{"compound": "CoCuAl4", "space_group": "P3m1", "system": "neutral Al vacancy (next to 12 Al), 24-atom cell, from the pure elements", "method": "PBEsol", "energy of formation [eV]": 0.79}
{"compound": "MnCoGe", "space_group": "P31m", "system": "neutral Ge vacancy (next to 6 Co and 3 Mn), 27-atom cell, from the pure elements", "method": "vdW-DF2", "remark": "doubtful: it includes the strain energy of another functional's geometry", "energy of formation [eV]": -0.56}
{"compound": "ZrNbSi2As2", "space_group": "P4mm, tetragonal", "system": "V_Nb^{0} center, relative to the pure elements, supercell of 24 atoms", "method": "SevenNet-l3i5 (machine-learned potential)", "energy of formation [eV]": 3.22}
{"compound": "Nb2AsP", "space_group": "C2, monoclinic", "system": "V_Nb^{0} center (site 2 of 4), relative to the pure elements, supercell of 36 atoms", "method": "r2SCAN", "remark": "doubtful", "energy of formation [eV]": 4.25}
{"compound": "Sr2CaPd3Sb4", "space_group": "P-4m2, tetragonal", "system": "Pd_Sb^{0} center (site 2 of 3), relative to the pure elements, supercell of 30 atoms", "method": "r²SCAN+SOC", "remark": "doubtful: it includes the strain energy of another functional's geometry", "energy of formation [eV]": 0.43}
{"compound": "alpha′-AlH3", "system": "V_H^{0} center (site 2 of 4), 72-atom host supercell, Al-rich regime", "method": "HSE06", "remark": "doubtful: it includes the strain energy of another functional's geometry", "energy of formation [eV]": 1.34}
{"compound": "ScSi2TaO8", "space_group": "I-4", "system": "neutral O vacancy (site 2 of 2), 24-atom cell, from the pure elements", "method": "r2SCAN", "energy of formation [eV]": 5.87}
{"compound": "La3CrAlS7", "space_group": "P63, hexagonal", "system": "S_i^{0} center, relative to the pure elements, supercell of 24 atoms", "method": "MACE-MPA-0 (machine-learned potential)", "energy of formation [eV]": 1.07}
{"compound": "Y3PdZn3Ge2", "space_group": "P31m, trigonal", "system": "V_Y^{0} center, relative to the pure elements, supercell of 54 atoms", "method": "r2SCAN", "energy of formation [eV]": 3.68}
{"compound": "Ca2Pt4Zn3Ga", "space_group": "P-4m2, tetragonal", "system": "Ga_Pt^{0} center (site 1 of 3), relative to the pure elements, supercell of 30 atoms", "method": "PET-OMAD-S (machine-learned potential)", "energy of formation [eV]": 0.89}
{"compound": "Cd6HgS3Te4", "space_group": "R3m", "system": "neutral S vacancy (site 3 of 3), 42-atom cell, from the pure elements", "method": "PBEsol", "energy of formation [eV]": 2.56}
{"compound": "Na2SrSnCl6", "space_group": "R3, rhombohedral", "system": "V_Na^{0} center (site 1 of 2), relative to the pure elements, supercell of 30 atoms", "method": "r2SCAN", "energy of formation [eV]": 3.70}